Q: What does vdW-DF2 give for ZnAl2SnO6 (space group P-3m1)?
A: The heat of formation is -2.40 eV per atom.

Q: What does mBEEF give for AgF8Y2 (space group C2/m, no. 12) (remark: doubtful: it includes the strain energy of another functional's geometry)?
A: The heat of formation is -3.54 eV per atom.

Q: What does DFT-HSE06 give for HfTiCo2W2 (space group Imm2)?
A: The heat of formation is 0.17 eV per atom.

Task: estimate the DFT-PBEsol result for ZrNb2Al (space group P4/mmm).
Answer: heat of formation -0.11 eV per atom

Task: estimate the DFT-r2SCAN result for InS4Sb (space group I-4, no. 82).
Answer: heat of formation -0.35 eV per atom

Q: What does DFT-PBEsol give for Ca4MgTe3S2 (space group Imm2)?
A: The heat of formation is -1.65 eV per atom.

Q: What does MS1 give for NbO6Sr2Ti (space group I4/m, no. 87)?
A: The heat of formation is -3.15 eV per atom.

Task: estimate the rVV10 result for BrCl5Na2Th (space group Cm, no. 8).
Answer: heat of formation -2.17 eV per atom

Task: estimate the DFT-r2SCAN result for NRu2 (space group P6_3/mmc, no. 194).
Answer: heat of formation 0.37 eV per atom

Q: What does DFT-r2SCAN give for AsCa2ClMg2Se2 (space group Imm2, no. 44)?
A: The heat of formation is -1.69 eV per atom.

Q: What does DFT (LDA) give for PbS4Sr3 (space group P4/mmm, no. 123)?
A: The heat of formation is -1.90 eV per atom.

Task: estimate the DFT (LDA) result for NaZnIrH6 (space group F-43m) (remark: doubtful: it includes the strain energy of another functional's geometry).
Answer: heat of formation -0.27 eV per atom

Task: estimate the DFT-PBEsol result for CdNbPt2 (space group P4/mmm, no. 123).
Answer: heat of formation -0.56 eV per atom

Task: estimate the DFT-r2SCAN result for BaAuAs (space group P-6m2).
Answer: heat of formation -1.08 eV per atom

Task: estimate the vdW-DF2 result for Ga3Y4Zn (space group Imm2, no. 44) (remark: doubtful: it includes the strain energy of another functional's geometry).
Answer: heat of formation -0.21 eV per atom

Task: estimate the DFT-HSE06 result for Au2CoInPd (space group P3m1, no. 156) (remark: not the ground state).
Answer: heat of formation -0.23 eV per atom

Task: estimate the DFT-HSE06 result for SnHfO3 (space group R3m) (started as R3c) (remark: doubtful: it includes the strain energy of another functional's geometry).
Answer: heat of formation -2.54 eV per atom

Task: estimate the SevenNet-0 (machine-learned potential) result for FeMn2Sn3 (space group Cmmm, no. 65).
Answer: heat of formation -0.03 eV per atom

Task: estimate the DFT-HSE06 result for GeLaNiZn (space group R3m, no. 160).
Answer: heat of formation -0.52 eV per atom

Task: estimate the DFT-HSE06 result for MgPtIn (space group F-43m) (remark: doubtful: it includes the strain energy of another functional's geometry).
Answer: heat of formation -0.69 eV per atom

Task: estimate the SCAN+rVV10 result for AgMg2Sc (space group P4mm, no. 99) (remark: doubtful: it includes the strain energy of another functional's geometry).
Answer: heat of formation -0.19 eV per atom

Q: What does DFT-PBEsol give for Al2Hg (space group Fm-3m, no. 225)?
A: The heat of formation is 0.09 eV per atom.

When ZnTe (F-43m) is measured, the formation enthalpy is -28.1 kcal/mol (298 K).
Q: What does DFT-PBEsol give for wurtzite zinc telluride (space group P6_3mc, no. 186)?
A: The heat of formation is -0.38 eV per atom.

Q: What does rev-vdW-DF2 give for HgPb3Sn2Te6 (space group Amm2, no. 38)?
A: The heat of formation is -0.31 eV per atom.